crystal; symmetry; case; functional; remark; result; lab value
clean ZrN(100) surface with an adsorbed Au_5 cluster; -; lowest form found, unreacted with the surface; r2SCAN+rVV10; "this method missed its lab check; a larger cell may hold a lower, longer shape"; "island binding energy per atom with respect to well-separated adatoms (> 0 if bound) 0.07 eV; per-atom energy with the bulk metal as zero 0.23 eV; cohesive energy per atom of the adsorbed cluster, including its bonding to the surface, vs. free atoms (positive = bound) 3.59 eV; energy required to break up into separate 3- and 2-atom clusters on the surface 0.10 eV"; -
monoclinic ZnGaInO4; P2/m; Fe at the Ga position (Fe_Ga), Ga and Zn ordered in rows, charge +1, spin 2, about Cs symmetry, nucleus: O with 1 Fe at 1.83 Å and 2 Zn at 2.00 Å, 1.83 Å from the atom with the most spin; r2SCAN on HSE06 geometries; -; ∫(ρ↑ − ρ↓) dV over the atom's Voronoi cell 0.188 electrons; -
the reaction TaH3Cp2* + H* → TaH2Cp2* + H2* on Si-terminated TaSi2(10-12); -; -; optB88-vdW//rev-vdW-DF2; the same calculation in rev-vdW-DF2 missed its lab check; E_a relative to separately adsorbed reactants 0.98 eV; -
m-HfO2; -; B at the Hf position (B_Hf), charge -1, C1 symmetry, local vibrational mode: the 2nd highest of 3; r²SCAN; its lab check passed, but had no case like this; harmonic vibrational frequency shift on substituting ¹⁰B for the defect's ¹¹B 37.9 1/cm; -
a-InGaO (In:Ga = 1:2); -; O atom (bonded to 2 In and 2 Ga at 1.86 to 2.33 Å), defect-free, quenched sample 1; r2SCAN with semicore states; "such values missed their lab check; a learned potential made the glass"; nuclear quadrupole coupling constant C_Q of ¹⁷O 3.07 MHz; -
hydroxylated monoclinic ZrO2(-111) with 4.5 bridging OH nm⁻²; -; "MoO2Cl2 adsorbed on a full inhibitor layer of butylphosphonic acid (bound by BuPO3H2 + OH* → PC4H10O3* + H2O; 4.5 per nm²), 1.33 nm² cell, gas at 10 Pa"; transition-state theory on rev-vdW-DF2//r2SCAN+rVV10; "not checked against measurements; the reference layer relaxed to a lower form; with estimated vibrations"; log10 of the equilibrium fractional coverage by the intact molecule at 400 °C, ignoring reactions -10.1; -
Al(C2H5)3 adsorbed on Al/Ni-terminated NiAl(110) precovered with 6.4 CO per nm²; -; 0.94 nm² cell; rev-vdW-DF2; this method missed its lab check on clean surfaces; E_ad (negative = bound) -0.77 eV; -
SiH3(NiPr2) on Mo(110) precovered with 0.5 ML O in threefold hollow sites, (2×1) cell; -; coverage 0.89 per nm², intact; vdW-DF2; "not checked against measurements; at best metastable, as a reacted form is lower in r2SCAN+rVV10"; energy of adsorption, negative when adsorption is favorable -0.82 eV; -
gaseous CrCl4; -; name: chromium tetrachloride; ωB97X-D3(BJ); -; "centre-to-ligand Cr–Cl distance 2.091 Å; narrowest Cl–Cr–Cl angle 109 °; largest Cl–Cr–Cl bond angle 110 °"; -
cubic Cu; Fm-3m; (501)-oriented surface, unreconstructed, vicinal to (100); r2SCAN+rVV10 on rescaled PBEsol geometries; not checked against measurements; WF 4.48 eV; Cu (fcc, Fm-3m): work function = 4.65 eV (polycrystal, photoelectric)
β1-ZnNi; P4/mmm; (110) top surface, current in that plane and perpendicular to [001], single crystal with fully diffuse surfaces; r2SCAN + a Boltzmann size-effect model; "not checked against measurements; its bulk resistivity comes from a calculation that missed its lab check"; "295 K resistivity of a square nanowire, 5 nm × 5 nm cross-section 36.8 micro-ohm cm; 295 K resistivity of a square nanowire, 10 nm × 10 nm cross-section 20.5 micro-ohm cm; 295 K resistivity of a square nanowire, 20 nm × 20 nm cross-section 12.4 micro-ohm cm"; -
amorphous In-Ga-Zn-O (In:Ga:Zn = 10:1:1); -; "O atom (of a hydroxyl; neighbours Ga at 2.00 Å (which has 6 O), In at 2.17 Å (4 O); H at 0.970 Å; 0.97 Å from the defect) at interstitial H (charge -1; as a hydroxyl; nearest metals In at 2.6 Å, Ga at 2.6 Å, Ga at 2.8 Å, In at 2.8 Å and In at 3.1 Å)"; HSE06 on r2SCAN geometries; "such values missed their lab check; a learned potential made the glass; it may ionize in a larger cell; metals trap two of the electrons, and in HSE06 such forms are almost never as stable as charge +1; includes a lasting rearrangement of the glass; the sign means little, as η is near 1"; "nuclear quadrupole coupling constant C_Q of ¹⁷O -7.07 MHz; η_Q 0.90"; -
AlN (wurtzite), Si content 6.25% of cation sites, compensating cation vacancies 2.08% of cation sites; -; (0001) film at +2% biaxial strain, one quasi-random Al44Si3N48 cell; r2SCAN+rVV10; not checked against measurements; "κ_⊥ (static, perpendicular to c, fixed strain) 8.28; static k value along c at fixed strain 9.73"; -
rhombohedral CaSi2; R-3m; complex of one Ca atom on an Si site and one Si vacancy; r²SCAN; this method missed its lab check on diffusion in compounds; defect formation energy (effective), E_f^eff, for the on-stoichiometry crystal at 300 °C 2.81 eV; -
(Al, Sb) co-doped rutile TiO2 with 4 Al and 4 Sb on Ti sites in 8 formula units; -; lowest arrangement found, stress-free, space group P-421m, the ideal rutile cell's axes a ≤ b, single domain at 0 K and fixed strain; r2SCAN+rVV10 with PBEsol's Born charges and ε∞; "this method missed its lab check; undoped rutile TiO2 comes out much too soft"; "average static dielectric constant 10.6; static dielectric tensor component ε_aa 11.3; static dielectric tensor component ε_bb 11.3; static dielectric constant along c 9.30"; -
reaction SiCl* → Cl* + Si* on Mo/Si-terminated tetragonal MoSi2(110); -; -; harmonic transition-state theory on r2SCAN+rVV10//rev-vdW-DF2; "the same calculation in rev-vdW-DF2 missed its lab check on barriers; an earlier saddle may be higher"; "log₁₀ of the forward rate constant k_f (s⁻¹) at 200 °C 10.4; log₁₀ of the forward rate constant k_f (s⁻¹) at 300 °C 10.7; log₁₀ of the forward rate constant k_f (s⁻¹) at 400 °C 11.0; log10 of the backward rate constant in site⁻¹ s⁻¹ at 300 °C and unit coverages 7.9"; -
gaseous Co(NH2)2; -; name: diamidocobalt; ωB97M-V//ωB97X-D3(BJ); -; "Co 3d component of the MO hosting the attached electron after geometry relaxation of the anion 54 %; Co 4s component of the MO hosting the attached electron after geometry relaxation of the anion 39 %; r_rms (added-electron orbital, anion at its optimized geometry) 1.6 Å"; -
gaseous Rh(allyl)⁺; -; cation of: (allyl)rhodium; ωB97M-V//ωB97X-D3(BJ); -; ground-state spin multiplicity (2S + 1) 2; -
solid Al2(C6H11O)2Cl4 (C6H11O has SMILES [O-]C1CCCCC1); -; molecular crystal, space group P-1, 1 formula unit per primitive cell; rev-vdW-DF2; "this method missed its lab check on differences between like compounds; melting and decomposition are ignored; this method overstates metal-organics' vapor pressures, on average over tenfold; this functional's sublimation energies depend on the pseudopotentials"; "vapour pressure at 25 °C expressed as log₁₀(p/Pa) -6.9; vapour pressure at 150 °C expressed as log₁₀(p/Pa) 0.4; vapour pressure at 200 °C expressed as log₁₀(p/Pa) 2.2; vapour pressure at 250 °C expressed as log₁₀(p/Pa) 3.7; T_sub(P_vap = 1 Torr) 471 K"; -
gaseous Al2(dmae)2(Me)4; -; from the crystal with space group Pccn, 4 formula units per primitive cell, hypothetical packing copied from the In analogue; rev-vdW-DF2; -; "dipole moment 0.00 D; harmonic wavenumber of the lowest-frequency vibrational mode 18 1/cm; average Al–O bond length 1.908 Å; average Al–C bond length 1.992 Å; average Al–N bond length 2.310 Å"; -
SiO2 on Si(001) (model 3); -; "Si atom (bonded to 1 O at 1.64 Å and 3 Si at 2.32 to 2.35 Å; 2.9 Å from the defect's centre; 2.4 Å into the Si from the interface) at a regular Si-Si bond with added F (charge +1; 0.6 Å into the Si from the interface) in a stack"; HSE06; "one small model of the interface; the passivant doesn't stay bonded at the defect; the named bond stays whole, and another breaks"; Si IAO charge (ground state) 0.47 e; -
GaEt3 adsorbed on AlN(0001), with NH2 on three in four of the top Al atoms and NH3 on the rest; -; coverage 1.00 per nm², intact; r2SCAN+rVV10; the slab has an unscreened polarization field; "adsorbate net charge from Bader analysis -0.10 e; ΔE_vac on adsorption 0.77 eV"; -
amorphous SiO2 with 4.1 OH per nm²; -; "reaction O-H* + HfCl4 → O-HfCl3* + HCl at a full inhibitor layer of 1,2,4-triazole (bound by triazole + OH* → C2H2N3* + H2O; 3.4 per nm²), 1.45 nm² cell"; r2SCAN+rVV10; "one patch of a glass that a learned potential made; the slab has a lower form"; "transition-state Bader charge of the reacting O atom -1.51 e; transition-state Bader charge of the reacting H atom 0.46 e; transition-state Bader charge of the reacting Hf atom 2.50 e; transition-state Bader charge of the reacting Cl atom -0.49 e"; -
non-crystalline Si3N4; -; reaction Si-N + H2S → Si-SH + H-N of one molecule with one Si-N bond, at one 1.82 Å bond picked for a low transition state, with the attacked Si bonded to 4 N, and the leaving N to 3 Si at angles of 90° and 134° to the bond, at the transition state; r2SCAN+rVV10; "a learned potential made the glass; other bonds change too; the highest of 2 saddles"; "net Bader charge of the silicon atom under attack 3.00 e; q_Bader(leaving N) -2.12 e; net Bader charge on the reacting molecule's S -0.37 e; Bader charge of the transferred hydrogen 0.18 e"; -
(Mg, W) co-doped rutile TiO2 with 1 Mg and 1 W on Ti sites in 8 formula units; -; lowest arrangement found, stress-free, space group P1, the ideal rutile cell's axes a ≤ b; LDA; the same calculation in PBEsol on the r2SCAN+rVV10 structure missed its lab check; "ε_∞ along a 6.79; high-frequency dielectric constant along b 6.80; clamped-ion dielectric constant in the c direction 7.36"; -
the second intermediate in the aqueous cleavage of the Si-Si bond of SiH(SiH3)(OH)-SiH3 (a cluster model of silicon) by OH⁻; -; "3 further explicit waters, etchant at 1 mol/L, associative path; at this point: with the bond broken and a new group on the center"; ωB97M-V/SMD//B3LYP-D4; -; "intrinsic atomic orbital partial charge on the central silicon atom 1.22 e; IAO charge on the leaving Si -0.24 e"; -
clean (010) face of orthorhombic NiSi (Pnma, shortest axis b); -; Mg atom (bonded to 5 C, and to 2 Ni and Si of the surface) of intact adsorbed MgCp2, coverage 0.89 per nm²; RPBE ΔSCF on r2SCAN+rVV10 geometries; "its lab check passed, but had no case like this; the thin slab distorts; the surface is metastable, as it has a lower form; partly dissociated, with a bond stretched by over 18%; its calibration, in a metal, may not carry over; at best metastable, as a reacted form is lower"; binding energy of the Mg 2p3/2 photoemission line (zero at the Fermi level, calibrated using one measured line) 50.43 eV; -
isolated system of one neutral argon atom and one neutral technetium atom; -; lowest electronic state found, the interaction energy over the bare nuclei's repulsion; scalar-relativistic r2SCAN; "not checked against measurements; r2SCAN's free Tc atom has a configuration that isn't the lowest in CCSD(T)"; "screening function Φ(R = 0.9 Å) 0.0152; screening function Φ(R = 1 Å) 0.0106; screening function Φ(R = 1.1 Å) 0.00759; screening function Φ(R = 1.2 Å) 0.00554; screening function Φ(R = 1.3 Å) 0.00402; screening function Φ(R = 1.4 Å) 0.00292"; -
lone iridium adatom at a B step on Ir(111) whose edge has germanium in every second site; -; -; transition-state theory on RPBE with r2SCAN+rVV10's prefactor; "the same calculation in r2SCAN+rVV10 missed its lab check on barriers; the adatom is metastable, as it's lower once it enters or rearranges the surface; the added element's arrangement is assumed; the prefactor is assumed, and may be tenfold off"; "exchange rate per path for step descent at 25 °C 1.5e+10 s⁻¹; exchange rate per path for step descent at 100 °C 4.2e+10 s⁻¹"; -
orthorhombic Hf0.5Zr0.5O2 MIM structure (W(001) electrodes, O excess of 6.0 atoms/nm²); -; "O atom (bonded to 1 Hf at 2.09 Å and 2 W at 2.09 to 2.14 Å; 1.4 Å outside the electrode's outer plane that the polarization points away from) in a stack"; r2SCAN ΔSCF; "atoms' shifts narrowly missed their lab check; one small model of the interface; the stack has a lower, rebuilt form; the oxide's binding energies are probably too high"; oxygen 1s photoelectron binding energy E_b below the Fermi level, calibrated to one experimental reference line 530.29 eV; -
clean tungsten (110) surface; -; "dichlorobis(cyclopentadienyl)hafnium adsorbed on a full inhibitor layer of acetylacetone (enol) (bound by Hacac → C5H7O2* + ½ H2; 2.7 per nm²), less one molecule per cell,, 1.48 nm² cell"; transition-state theory on optB88-vdW//r2SCAN+rVV10; "not checked against measurements; with estimated vibrations"; "Arrhenius E_des for intact molecular desorption at 250 °C 1.68 eV; log10 of the rate constant for non-dissociative desorption in s⁻¹ at 150 °C -1.3; log10 of the rate constant for non-dissociative desorption in s⁻¹ at 250 °C 2.6; log10 of the rate constant for non-dissociative desorption in s⁻¹ at 350 °C 5.2"; -
the gas-phase dissociative ionization e⁻ + MoOBr4 → MoBr4 + O⁺ + 2 e⁻; -; -; r2SCAN-D4//ωB97X-D3(BJ); not checked against measurements; thermodynamic energy threshold E_thr at 0 K 18.56 eV; -